First-principles data

1. EuYAl2O6 (Pmn21): r²SCAN bulk modulus B 205 GPa